With PBEsol ΔSCF on r²SCAN+rVV10 geometries, we obtain for an Al atom (in C3H7AlO; bonded to O, and to 3 O of the surface) of the adsorbed product of the step O-H* + O-AlMe(OiPr)* → (O)2Al(OiPr)* + CH4 (earlier: AlMe2(OiPr) monomer binds at O-H and loses Me as CH4) on hydroxylated monoclinic HfO2(-111) surface (2.3 terminal OH/nm², 2.3 bridging OH/nm²) (adsorbed at an areal density of 0.76/nm²) (remark: not checked against measurements; the product may have lower forms) an Al 2p3/2 binding energy shift vs. gaseous dimethylaluminum isopropoxide (reference Al bonded to O and 2 C) of -0.87 eV.

With HSE06 ΔSCF on r²SCAN+rVV10 geometries, we obtain for a surface Al atom (bonded to 4 O, and to N of the adsorbate; 1.0 Å below the adsorbate-free surface's top heavy atom) beside intact adsorbed Ta(NMe2)5 on a-Al2O3 (7.2 OH/nm²) (adsorbed at an areal density of 0.45/nm²) (remark: its lab check passed, but had no case like this; one small patch, and a learned potential made the glass; the surface is metastable, as it has a lower form; partly dissociated, with a bond stretched by over 18%; at best metastable, as a reacted form is lower; a bond of the surface opens) a ΔEB(Al 2p3/2) relative to the substrate line of 0.20 eV.

With HSE06 ΔSCF on r²SCAN+rVV10 geometries, we obtain for a surface Al atom (bonded to 3 N, and to O of the adsorbate; 1.8 Å below the adsorbate-free surface's top heavy atom; Al-N 1.86 to 1.88 Å, Al-adsorbate O 1.93 Å) beside intact adsorbed acetylacetone (enol) on AlN(0001), with three F for every four top Al atoms (coverage 1.00 per nm²) (remark: its lab check passed, but had no case like this; the slab has an unscreened polarization field; the slab's own field lowers the top's lines by roughly 0.55 eV against the substrate's; a bond of the surface opens) a ΔEB(Al 2p3/2) relative to the substrate line of 0.48 eV.

Calculations on an Al atom (in AlCl2; bonded to 2 Cl, and to 2 O of the surface) of the adsorbed product of the step O-H* + AlCl3 → O-AlCl2* + HCl on bixbyite-phase In2O3(111) after hydroxylation, with 3.4 OH/nm² in bridging positions (adsorbed at an areal density of 0.56/nm²) with HSE06 ΔSCF on r²SCAN+rVV10 geometries (remark: not checked against measurements; the product may have lower forms) yield an Al 2p3/2 binding energy shift relative to Al bonded to 3 Cl in gas-phase AlCl3 of -3.94 eV.

With HSE06 ΔSCF on r²SCAN+rVV10 geometries, we obtain for an Al atom (bonded to O and 2 C, and to O of the surface) of intact adsorbed AlMe2(OiPr) on bare anatase TiO2(101) (coverage 0.86 per nm²) (remark: not checked against measurements) an Al 2p3/2 binding energy shift vs. gaseous dimethylaluminum isopropoxide (reference Al bonded to O and 2 C) of -1.04 eV.

Calculations on an Al atom (in C2H6Al; bonded to 2 C, and to 2 O of the surface) of the adsorbed product of the step O-H* + AlMe3 → O-AlMe2* + CH4 on dried amorphous SiO2 substrate with exposed, strained silicon sites and 1.4 × 10¹⁴ free OH groups per cm² (adsorbed at an areal density of 0.69/nm²) with HSE06 ΔSCF on r²SCAN+rVV10 geometries (remark: not checked against measurements; one small patch, and a learned potential made the glass; the surface is metastable, as it has a lower form; the product may have lower forms) yield an Al 2p3/2 core-level shift vs. Al bonded to 3 C in gas-phase Al(CH3)3 of -0.29 eV.

With all-electron r²SCAN ΔSCF on r²SCAN+rVV10 geometries, we obtain for an Al atom (bonded to 3 F) of gaseous aluminium trifluoride (AlF3) (free gas-phase molecule) (remark: its lab check passed, but lacked some of these elements) an Al 2p3/2 binding energy shift relative to Al bonded to 3 Cl in gas-phase AlCl3 of 0.74 eV.